Calculated properties

formula & space group & case & theory & remark & result \\
\hline
reaction of adsorbed MoO(NH₂)Cl₃ to form adsorbed MoO(HCl)(NH)Cl₂ at the molybdenum/nitrogen-terminated (001) face of beta-phase Mo₂N & - & - & harmonic transition-state theory on rev-vdW-DF2 & this method missed its lab check on barriers; only an estimate, as no saddle converged & log10 of the forward rate coefficient in s⁻¹ at 200 °C -0.8; log10 of the forward rate coefficient in s⁻¹ at 300 °C 1.7; log10 of the forward rate coefficient in s⁻¹ at 400 °C 3.4; 300 °C reverse rate constant, log10(k/s⁻¹) 11.2 \\
an isolated pair of neutral Be and Hf atoms & - & lowest electronic state found, spin-unrestricted & scalar-relativistic r2SCAN & - & Nα − Nβ at R = 1 Å 0.00; Nα − Nβ at R = 1.1 Å 0.00; Nα − Nβ at R = 1.2 Å 0.00; Nα − Nβ at R = 1.3 Å 0.00; Nα − Nβ at R = 1.4 Å 0.00; Nα − Nβ at R = 1.5 Å 0.00 \\
am-InGaZnO₄ & - & O atom (bonded to 2 Ga and 1 Zn; to 2 Ga and 2 Zn without the defect; 2.68 Å from the defect) at an O vacancy (charge +2; the missing O was bonded to 1 In and 2 Ga; nearest metals Ga at 1.9 Å, Ga at 2.2 Å, In at 2.3 Å, Zn at 2.8 Å and Zn at 2.9 Å) & r²SCAN & such values missed their lab check; a learned potential made the glass & ¹⁷O QCC (C_Q) 5.30 MHz; electric-field-gradient (EFG) asymmetry η 0.56 \\
an isolated pair of neutral N and Pt atoms & - & lowest electronic state found, relative to the separate atoms & scalar-relativistic LDA & not checked against measurements & energy relative to the separated atoms at R = 0.5 Å 827.6 eV; energy relative to the separated atoms at R = 0.6 Å 453.2 eV; energy relative to the separated atoms at R = 0.7 Å 249.3 eV \\
amorphous In-Ga-Zn-O (In:Ga:Zn = 1:3:6) & - & Zn atom (bonded to 3 O; 3.17 Å from the defect) at an O vacancy holding one H (charge +1; as H on metal; the missing O was bonded to 2 Ga and 1 Zn; nearest metals Ga at 1.8 Å, Zn at 2.3 Å, Ga at 2.3 Å, Zn at 3.1 Å and Ga at 3.1 Å) & r²SCAN & such values missed their lab check; a learned potential made the glass & C_Q(⁶⁷Zn) 54.0 MHz; electric-field-gradient (EFG) asymmetry η 0.59 \\
gas-phase dissociation TiCpCl3⁺ → TiCpCl2⁺ + Cl & - & - & ωB97M-V//ωB97X-D3(BJ) & not checked against measurements & reaction energy for dissociation at 0 K 1.96 eV \\
isolated neutral Zr–Cs diatomic system & - & lowest electronic state found, relative to the separated-atom limit & scalar-relativistic CCSD(T) & not checked against measurements; less sure, as one determinant describes the pair poorly & energy relative to the separated atoms at R = 2.2 Å 3.134 eV; energy relative to the separated atoms at R = 2.4 Å 1.290 eV; energy relative to the separated atoms at R = 2.6 Å 0.437 eV \\
gas-phase ion-pair formation e⁻ + 1,4-C6H4F2 → C6H4F⁺ (SMILES Fc1cc[c]cc1) + F⁻ + e⁻ & - & parent molecule: 1,4-difluorobenzene & B2GP-PLYP-D3(BJ)//ωB97X-D3(BJ) & not checked against measurements & thermochemical onset at 0 K 10.57 eV \\
amorphous SiO2 with 1.4 free OH per nm² & - & reaction Si* + Htfac(g) → Si(tfac)* + H* (on O) (tfac = trifluoroacetylacetonate) at a top Si atom (originally bonded to 4 O), 1.45 nm² cell & rev-vdW-DF2//r2SCAN+rVV10 & not checked against measurements; one patch of a glass that a learned potential made; the site is in a strained three-membered ring; the surface is metastable, as it has a lower form & reaction energy for uptake of the ligand -1.20 eV \\
bare (0001) face of ruthenium & - & tricarbonyl(trimethylenemethane)ruthenium adsorbed, 1.01 nm² periodic slab, gas held at 10 Pa & transition-state theory on optB88-vdW//r2SCAN+rVV10 & not checked against measurements; the adsorbed molecule has a nearly broken bond & log10 θ_mol,eq (fractional, non-reactive) at 250 °C 0.0 \\
Ce-doped polar orthorhombic HfO₂ (Pca2₁) with Ce on 3.12% of cation sites & - & σ = 0, Hf₃₁CeO₆₄ SQS (one configuration), homogeneous P reversal through Pbcm, O anions traversing the metal planes & r2SCAN+rVV10 & - & average relative displacement of anions and cations on polarization reversal 0.697 Å; Z* of an anion averaged over its travel -2.05 e \\
perovskite superlattice with SrTiO₃ and CaTiO₃ layered parallel to the (111) plane & - & 1 and 1 cation planes in turn, stress-free, space group Pmn21, pseudocubic axes a ≤ b ≤ c & r2SCAN+rVV10 & not checked against measurements; omits the quantum motion that keeps real SrTiO3 non-polar & mean polar off-centring of titanium along the a axis 0.000 Å; site-averaged Ti polar displacement δb 0.039 Å; site-averaged Ti polar displacement δc 0.039 Å \\
diamond cubic Si & Fd-3m & Sn on Si's site next to interstitial C, charge -1, spin 1/2, about Cs symmetry, nucleus: Si with 1 C at 1.79 Å, 2 Si at 2.31 Å and 1 Sn at 2.62 Å, 2.67 Å from the atom with the most spin & PBEsol on HSE06 geometries & probably depends on the cell's size & integrated spin magnetization in the atom's Voronoi volume 0.025 electrons \\
gas-phase reaction Zr(NHiPr)(NMe2)3 → ZrH(NMe2)3 + HN=CMe2 & - & - & ωB97M(2)//PBE0-D3(BJ) & not checked against measurements & enthalpy change of the reaction at 298 K 173.0 kJ/mol \\
amorphous In-Ga-Zn-O (In:Ga:Zn = 1:1:4) & - & In atom (bonded to 5 O; 3.70 Å from the defect) at an O vacancy holding two H (charge 0; as two H on metals; the missing O was bonded to 4 Zn; nearest metals Zn at 1.9 Å, Zn at 2.0 Å, Zn at 2.1 Å, Zn at 2.1 Å and Zn at 3.7 Å) & r²SCAN & such values missed their lab check, which had only other elements; a learned potential made the glass; includes a lasting rearrangement of the glass; the sign means little, as η is near 1 & ¹¹⁵In nuclear quadrupole coupling constant (C_Q) 154 MHz; electric-field-gradient (EFG) asymmetry η 1 \\
a Si dangling bond (backed by three O) near the interface of SiO2 on Si(001) & - & 3.1 Å into the amorphous SiO2 from interface 1, total charge 0, reaction: Si• + H2 → Si-H + H & HSE06 & one path at one site in one model; the products have a lower arrangement; this method missed its lab check & activation energy of the reverse reaction 0.19 eV; energy change of the reaction (products minus reactants) 0.26 eV \\
HfO₂ with the monoclinic P21/c structure and 3.12% cationic substitution by Sn & - & zero external stress, random alloy modelled by one Hf₃₁SnO₆₄ SQS & r²SCAN & - & direction-averaged clamped-strain static permittivity 17.6; smallest principal component of the clamped static dielectric tensor 14.5; middle principal static relative permittivity at fixed strain 18.2; largest principal static dielectric constant at fixed strain 20.1 \\
Ti-decorated Σ3(112)/[11̄0] STGB in fcc-Al & - & sitting substitutionally on Al positions, solute excess counted as 1.28 solute atoms per nm² & r2SCAN + Landauer transport & this method missed its lab check on pure metals' clean boundaries; the solute changed the boundary's structure; may not be converged & change in specific resistance relative to the clean grain boundary 0.142 fΩ m²; RA 0.481 fΩ m²; ⟨R⟩, average electron reflection probability 40.5 %; areal Landauer conductance 0.8428 ×10¹⁵ S/m² \\
the gas-phase dissociative ionization e⁻ + Pt(CO)2(SMe2) → Pt(CO)(SMe2) + CO⁺ + 2 e⁻ & - & - & PBE0-D3(BJ)//ωB97X-D3(BJ) & not checked against measurements & thermochemical onset at 0 K 15.03 eV \\
SiMe3F adsorbed on bare Rh(111) & - & not dissociated, surface concentration 1.01E14 cm-2 & vdW-DF2 & the same calculation in r2SCAN+rVV10 missed its lab check & adsorption energy E_ads (negative = exothermic) -0.42 eV \\
one Re atom on a free-standing graphene membrane with a F-terminated nanopore made by removing one six-membered ring, with 6 rim atoms bearing one F each & - & - & RPBE on r2SCAN+rVV10 geometries & the same calculation in r2SCAN+rVV10 missed its lab check; a second code binds it more weakly & transition-state energy for penetration relative to the free atom 1.08 eV \\
gas-phase reaction WF5(NMe2) → WF5 + NMe2 & - & - & ωB97M(2)//PBE0-D3(BJ) & not checked against measurements & bond strength as the dissociation enthalpy at T = 298 K 313.8 kJ/mol \\
wurtzite Zn0.67Mg0.33O with Hf on 4.17% of the cation sites and compensating vacancies on 4.17% of the cation sites & - & stress-free, one quasi-random Zn28Mg16Hf2O48 cell & r2SCAN+rVV10 & - & average Bader charge of Zn 1.28 e; average Bader charge of Mg 1.74 e; average Bader charge of Hf 2.61 e; average Bader charge of O -1.43 e \\
β-Si₃N₄ & - & zirconium at the silicon position & r²SCAN & - & zirconium Bader net charge at a total defect charge of 0 2.37 e; zirconium Bader net charge at a total defect charge of -1 2.06 e; zirconium Bader net charge at a total defect charge of -2 2.03 e; zirconium Bader net charge at a total defect charge of -4 2.00 e \\